DFT results

formula, space group, case, method, remark, result
surface-hydroxylated m-ZrO2(-111) (4.5 OH_br/nm²), -, "C atom (bonded to 3 H and N; C-N 1.46 Å; one of 7 alike) of intact adsorbed Zr(NMe2)4, coverage 0.75 per nm²", r2SCAN on r2SCAN+rVV10 geometries, a bond of the surface opens, "Bader charge of C (ground state) 0.37 e; Bader charge of C (with the core hole, counting its charge) -0.77 e; adsorbate's gain of Bader electrons with the core hole (which overstates the charge transfer) 0.15; range of the initial-state C 1s shifts over the like atoms (highest less lowest) 0.30 eV"
Ag(111) (clean surface), -, "ordered monolayer of the sulfonic acid C12H26O3S (R-SO3H → RSO3* + ½ H2, R = dodecyl), 3.97 molecules per nm², 2 per cell", rev-vdW-DF2, this kind of calculation missed its lab check, "monolayer thickness (from the uncoated surface's top atom to the molecules', not counting H) 14.0 Å"
c-Si, -, "N_Si–O_i, net spin 0 μB at charge +1 and 1 μB at charge 0", r²SCAN, such energies were too low in their lab check, vertical emission energy if radiative (electron capture at charge +1) 0.25 eV; vertical photoionization energy (hole release from charge +1) 0.53 eV
amorphous In2O3, -, "In atom (with a share of the trapped electrons; neighbours O at 2.06, 2.15, 2.28 and 2.52 Å; nearest metal In at 2.83 Å; 3.98 Å from the defect) at interstitial H (charge -1; as a hydroxyl; nearest metals In at 2.6 Å, In at 2.7 Å, In at 2.9 Å, In at 3.2 Å and In at 3.2 Å)", LAK on r2SCAN geometries, "such values missed their lab check, which had only other elements; a learned potential made the glass; metals trap two of the electrons, and in HSE06 such forms are almost never as stable as charge +1; includes a lasting rearrangement of the glass", quadrupole coupling C_Q of ¹¹⁵In 310 MHz; field-gradient asymmetry η 0.68
zincblende CdTe, -, "Tc_Cd center, net spin 4 μB at charge +1 and 5 μB at charge 0", HISS + one-dimensional multiphonon theory with HSE06 coupling, "the spin is unsure; from an extrapolated curve; such values missed their lab check badly, and real capture can be far faster", direct multiphonon capture cross-section at 300 K (hole capture at charge 0) 9.7e-15 cm²
CuCl(110), -, "ligand transfer Cl* + BBr3 → Br* + BClBr2, which hands Br to a top Cu atom (originally bonded to 3 Cl), 1.60 nm² cell", transition-state theory on ωB97M-V//r2SCAN+rVV10, "r2SCAN+rVV10 missed its lab check on barriers; the whole slab distorted, so it may not be the real surface", "log10 of the rate of crossing the barrier in s⁻¹ (from the gas at 1 Torr, per free site, 150 °C) -2.8; log10 of the rate of crossing the barrier in s⁻¹ (from the gas at 1 Torr, per free site, 250 °C) -2.2; log10 of the rate of crossing the barrier in s⁻¹ (from the gas at 1 Torr, per free site, 350 °C) -1.8; log10 of the rate constant of crossing the barrier in s⁻¹ (from the adsorbed state, 150 °C) 2.3; log10 of the rate constant of crossing the barrier in s⁻¹ (from the adsorbed state, 250 °C) 4.1; log10 of the rate constant of crossing the barrier in s⁻¹ (from the adsorbed state, 350 °C) 5.3"
adsorbate-free Mo (110) facet, -, "surface Mo atom (bonded to H and 10 Mo, and to C and Hf of the adsorbate; 0.2 Å above the adsorbate-free surface's top heavy atom) beside reacted Hf(MeCp)2Me(OMe) (rearranged), coverage 0.65 per nm²", RPBE ΔSCF on r2SCAN+rVV10 geometries, "its lab check passed, but had no case like this; other products may be lower", "core-level Mo 3d5/2 binding energy (from the Fermi level, calibrated to one measured line) 227.75 eV; core-level Mo 3d5/2 binding-energy shift (relative to the substrate's own line) -0.14 eV"
perovskite BaZrO3 with 2 Y for Ba and 1 Ba vacancy in 8 formula units, -, "lowest arrangement found, stress-free, space group Pmm2, pseudocubic axes a ≤ b ≤ c", PBEsol on r2SCAN+rVV10 geometries, not checked against measurements, mean Born effective charge of Zr along a 5.74 e; mean Born effective charge of Zr along b 5.98 e; mean Born effective charge of Zr along c 5.86 e; mean Born effective charge of O along a -2.77 e; mean Born effective charge of O along b -2.88 e; mean Born effective charge of O along c -2.85 e
Ni2Si, "Pnma, orthorhombic", "Ni_i center, Ni-Ni dumbbell on Ni's site, oriented about ⟨010⟩", r2SCAN + dilute-defect thermodynamics with r2SCAN vibrations, not checked against measurements, log10 of the equilibrium concentration per lattice site at 400 °C (stoichiometric crystal) -22.4; log10 of the equilibrium concentration per lattice site at 400 °C (0.2 at.% excess Ni) -21.0; log10 of the equilibrium concentration per lattice site at 400 °C (0.2 at.% excess Si) -26.8
regular O atom near the interface of Al2O3 on cation-terminated In0.5Ga0.5As(001), -, "0.8 Å into the amorphous Al2O3 from interface 2, the lower cation-terminated (001) face of In0.5Ga0.5As against Al2O3, total charge +1, reaction: H in a bond of the channel → H on the interface's O", r²SCAN, one path at one site in one model; the bonds that change differ from those named; the products have a lower arrangement; only H's modes are counted; not checked against measurements, zero-point correction to the forward barrier (with hydrogen) -0.078 eV; zero-point correction to the forward barrier (with deuterium) -0.055 eV; zero-point correction to the reverse barrier (with hydrogen) -0.182 eV; zero-point correction to the reverse barrier (with deuterium) -0.129 eV; zero-point correction to the reaction energy (with hydrogen) 0.104 eV; zero-point correction to the reaction energy (with deuterium) 0.074 eV
a-HfO2/a-InGaZnO4 stack, -, "O atom (bonded to 1 H at 0.97 Å, 2 Zn at 1.96 to 2.05 Å and 1 Ga at 2.09 Å; bonded to the added H; 1.1 Å into the amorphous InGaZnO4 from the interface) at interstitial H (charge +1; 1.0 Å into the amorphous InGaZnO4 from the interface) in a stack", r2SCAN ΔSCF on HSE06 geometries, atoms' shifts narrowly missed their lab check; one small model of the interface, core-level O 1s binding-energy shift (relative to the mean line inside the amorphous InGaZnO4 without the defect) 1.92 eV
"sphalerite-structure GaN:(Be,Si) with 25 at.% Be and 25 at.% Si relative to all cations", -, "stress-free, one quasi-random Ga24Be12Si12N48 cell", r2SCAN+rVV10, -, mean Bader charge of Ga 1.65 e; mean Bader charge of Si 3.15 e; mean Bader charge of Be 1.73 e; mean Bader charge of N -2.05 e
a-InGaZnO4 surface at a coverage of 6.9 OH/nm², -, "band of the O-Zn stretch of Zn bonded to two O (mixed with the In-O stretch of O bonded to Ga, In and Zn; one mode per cell) at the reacting site after the step O-H* + O-ZnEt* → (O)2Zn* + C2H6 (earlier: ZnEt2 binds at O-H and loses Et as C2H6), 1.2 nm² cell", r2SCAN+rVV10, "such values missed their lab check in r2SCAN+rVV10; one small patch, and a learned potential made the glass; the product may have lower forms", harmonic wavenumber 729 cm-1; harmonic wavenumber with D in place of H 729 cm-1
"substrate-free HfO2 film 6 cation layers thick, cut parallel to the (101) plane of the tetragonal P42/nmc crystal", -, "indexed on a 3.6 × 3.6 × 5.2 Å cell, with 2 H2O taken up on each face, doped with 2 Y for Hf and 1 O vacancy per 45 Å² cell, dopants in the second cation layer at the face with the lower vacuum level before doping", one-shot HSE06 on r2SCAN+rVV10 orbitals and geometries, not checked against measurements; sensitive to the arrangement of H; the k-mesh can miss a band edge, ionisation energy (face with the higher vacuum level before doping) 7.72 eV; ionisation energy (face with the lower vacuum level before doping) 6.34 eV; electron affinity (face with the higher vacuum level before doping) 2.45 eV; electron affinity (face with the lower vacuum level before doping) 1.08 eV; calculated band gap (counting any surface states) 5.26 eV
B-Nb2O5, "C2/c, monoclinic", "Cr_i center, with the pure elements as reservoirs", rev-vdW-DF2 with HSE06 band edges, a lower state may be missing; not checked against measurements, formation energy with Fermi level in mid gap -3.98 eV; most stable charge with Fermi level in mid gap 3 e
quartz (SiO2), "P3221, trigonal", "Hf_Si–P_Si, charge 0, spin 1/2, about C1 symmetry, nucleus: O with 1 P at 1.58 Å and 1 Hf at 1.98 Å, 1.58 Å from the atom with the most spin", r2SCAN on HSE06 geometries, this charge is never the stable one; in a test radical the isotropic part was over 25% off the all-electron value, isotropic ¹⁷O hyperfine coupling a -13.1 MHz; axial ¹⁷O hyperfine coupling b (A∥ = a + 2b) -3.11 MHz
adsorbate-free MgO(100), -, "ordered monolayer of the alcohol C18H38O (R-OH → RO* + H*, R = octadecyl, H* on a surface anion), 4.55 molecules per nm², 2 per cell", rev-vdW-DF2, "protons moved, so the layer isn't quite the equation's product", number of gauche bonds in the tails 0 per cell; mean number of bonds to the surface 1 per molecule; mean bond length from the molecule's O to the surface's Mg 2.08 Å
amorphous InGaZnO_x (In/Ga/Zn molar ratio 3/2/1), -, "O atom (neighbours Ga at 1.85 Å (which has 4 O), Ga at 1.90 Å (3 O), Zn at 1.91 Å (3 O); 2.63 Å from the defect) at an O vacancy with one H 3.4 Å away (charge 0; as H on metal; the missing O was bonded to 1 Ga and 3 Zn; the metals nearest to the vacant site are Zn at 1.7 Å, Ga at 1.8 Å, Zn at 2.0 Å, In at 3.2 Å and Ga at 3.5 Å)", HSE06 on r2SCAN geometries, not checked against measurements; a learned potential made the glass; this form is never the stable one in HSE06, isotropic ¹⁷O hyperfine coupling -40.3 MHz; principal ¹⁷O hyperfine value (smallest in size) -28.7 MHz; principal ¹⁷O hyperfine value (middle in size) -28.9 MHz; principal ¹⁷O hyperfine value (largest in size) -63.2 MHz
gas-phase protolysis Co(EtCp)2 + CH3OH → Co(CH3O)(EtCp) + EtCpH, -, EtCpH: 1-ethylcyclopentadiene, transition-state theory with Eckart tunneling on PBE0-D3(BJ)//ωB97X-D3(BJ), "the same calculation in ωB97M-V missed its lab check on rates; needs a change of spin, so may be far slower; another path, which needs no crossing of spins, may set the rate", "log10 of the rate constant in cm³ molecule⁻¹ s⁻¹ (100 °C, quartet path, high-pressure limit) -21.5; log10 of the rate constant in cm³ molecule⁻¹ s⁻¹ (200 °C, quartet path, high-pressure limit) -19.9; log10 of the rate constant in cm³ molecule⁻¹ s⁻¹ (300 °C, quartet path, high-pressure limit) -18.9; log10 of the rate constant in cm³ molecule⁻¹ s⁻¹ (400 °C, quartet path, high-pressure limit) -18.1"
bare Ir(111), -, "Cl atom (bonded to 3 Ir of the surface) of the adsorbed product of the step TaCl5 → TaCl4* + Cl*, coverage 0.98 per nm²", r2SCAN ΔSCF on r2SCAN+rVV10 geometries, not checked against measurements; the product may have lower forms, "core-level Cl 2p3/2 binding-energy shift (relative to Cl bonded to Ta in gaseous TaCl5, a mean over 5 such atoms, after adding the adsorbate-free surface's work function) -1.69 eV; initial-state part of the Cl 2p3/2 shift (relative to Cl bonded to Ta in gaseous TaCl5, a mean over 5 such atoms, after adding the adsorbate-free surface's work function) 1.36 eV; final-state (screening) part of the Cl 2p3/2 shift (relative to Cl bonded to Ta in gaseous TaCl5, a mean over 5 such atoms, after adding the adsorbate-free surface's work function) -3.05 eV"
reaction TiBr4* → TiBr3* + Br* on Al-terminated Al3Ti(110) precovered with 7.1 CH3 per nm², -, 1.4 nm² cell, harmonic transition-state theory on rev-vdW-DF2, "this method missed its lab check on clean surfaces' barriers; an adsorbed state may be short-lived; the layer has a lower arrangement that the search missed; the search may have missed a lower arrangement of the layer; the layer is metastable; getting through the layer probably has a higher barrier; may be too fast, as any rise to the separated fragments isn't counted", log10 of the forward rate constant in s⁻¹ (200 °C) -0.7; log10 of the forward rate constant in s⁻¹ (300 °C) 1.4; log10 of the forward rate constant in s⁻¹ (400 °C) 2.9
gaseous In(C7H13N2)(Me)2 (C7H13N2 has SMILES CN=C(C)C=C(C)[N-]C), -, "from the crystal with space group P21212, hypothetical packing copied from the Al analogue", rev-vdW-DF2, -, lowest harmonic wavenumber 8 cm-1
"Be-Zr co-doped h-BN-like AlN (4.17% Be, 4.17% Zr of cation sites), constrained to be planar", -, "stress-free, one quasi-random Al44Be2Zr2N48 cell", HSE06 on r2SCAN+rVV10 geometries, not checked against measurements, highest filled level relative to the wurtzite phase's (aligned at the anions) 1.17 eV; lowest empty level relative to the wurtzite phase's (aligned at the anions) 0.03 eV
bulk Ni, Fm-3m, etch reaction Ni(s) + 4 PF3(g) → Ni(PF3)4(g), rev-vdW-DF2//r2SCAN+rVV10, only r2SCAN+rVV10 has a lab check's verdict, overall reaction energy per atom removed -1.88 eV
diamond (C), -, "O_C center, net spin 1 μB at charge -1 and 0 μB at charge -2", DD-r2SCAN, such values missed their lab check, vertical photoionization energy (electron release from charge -2) 0.37 eV; vertical emission energy if radiative (hole capture at charge -2) 5.22 eV; vertical photoionization energy (hole release from charge -1) 5.55 eV
amorphous oxide of Ga and Zn in the atomic ratio 1:5, -, "O atom (bonded to 1 Ga and 2 Zn at 1.84 to 1.95 Å), defect-free, quenched sample 4", r2SCAN with semicore states, such values missed their lab check; a learned potential made the glass, quadrupole coupling C_Q of ¹⁷O 5.27 MHz
amorphous In-Ga-Zn oxide (In:Ga:Zn = 1:4:1), -, "O atom (bonded to 1 In, 1 Ga and 1 Zn; 3.63 Å from the defect) at an O vacancy holding one H (charge +1; as H on metal; the missing O was bonded to 1 In, 1 Ga and 2 Zn; nearest metals Zn at 1.9 Å, Zn at 1.9 Å, In at 2.2 Å, Ga at 2.5 Å and Ga at 3.6 Å)", r²SCAN, "not checked against measurements; a learned potential made the glass; without the cell's charged background, about 0.2 eV higher per unit of positive charge; with the core hole its sign may differ", initial-state O 1s binding-energy shift (relative to its element's mean in the defect-free film) -0.33 eV; initial-state O 1s binding-energy shift (relative to the same atom without the defect) 0.05 eV
Rh, "Fm-3m, cubic", "cleavage fracture along a (111) sheet of H_i defects, 5.33 H per nm² or 1 per 3 primitive cells of the plane, neutral cell, cut between atomic planes 2.19 Å apart", r2SCAN+rVV10 on r2SCAN geometries, not checked against measurements; r2SCAN probably overstates the clean faces' magnetism, "change in the rigid work of separation per H atom (from the pure crystal's) -0.75 eV; peak traction (in rigid separation, estimated at r2SCAN's peak opening) 33.4 GPa; relative change in the peak traction (from the pure crystal's, estimated at r2SCAN's peak opening) -10.2 %"
"aqueous cleavage of the Ga-O bond of Ga(OH)2(H2O)-OSn(OH)3 (a cluster model of an oxide of In, Ga, Zn or Sn, such as IGZO or ITO) by oxalic acid", -, "3 further explicit waters, etchant at 1 mol/L, a path on which the metal first binds the new group", ωB97M-V/C-PCM//B3LYP-D4, "this method missed its lab check; includes the metal's uptake of water; the metal may hold too few waters; forms with a further bridge, which can be much lower, were left out", Gibbs energy of the product complex relative to the separated reactants (25 °C) -124.1 kJ/mol
wet-etch step in which aqueous F⁻ breaks the Si-Ge bond of the SiGe cluster model Si(OH)2F-GeH3, -, "3 further explicit waters, etchant at 1 mol/L, associative path", r2SCAN-D4/SMD//B3LYP-D4, this method missed its lab check; ωB97M-V's barriers for Ge and SiGe are far above those from measured etch rates, "Gibbs energy barrier at 25 °C (largest rise from the reactants or any minimum reached first) 27.8 kJ/mol; log10 of the Eyring rate per bond in s⁻¹ (25 °C, 1 mol/L of etchant) 7.9"
adsorbate-free Co (0001) facet, -, "surface Co atom (bonded to 9 Co, and to Al of the adsorbate; 0.1 Å above the adsorbate-free surface's top heavy atom; one of 2 alike) beside intact adsorbed AlEt3, coverage 1.19 per nm²", PBEsol ΔSCF on r2SCAN+rVV10 geometries, "its lab check passed, but had no case like this; partly dissociated, with a bond stretched by over 18%; its calibration, in a metal, may not carry over; at best metastable, as a reacted form is lower; about the mean of a spin-split line", "core-level Co 2p3/2 binding energy (from the Fermi level, calibrated to one measured line) 778.21 eV"
ZnO, "P63mc, hexagonal", "wurtzite structure, in compression along [0001], other stresses relaxed", r²SCAN, -, "transverse strain (perpendicular to the load and to [2-1-10], at 0.8% compressive strain) 0.3 %; transverse strain (perpendicular to the load and to [2-1-10], at 2% compressive strain) 0.7 %; transverse strain (perpendicular to the load and to [2-1-10], at 4% compressive strain) 1.4 %; transverse strain (perpendicular to the load and to [2-1-10], at 6% compressive strain) 2.1 %; transverse strain (perpendicular to the load and to [2-1-10], at 8% compressive strain) 2.9 %; transverse strain (perpendicular to the load and to [2-1-10], at 8.8% compressive strain) 3.2 %"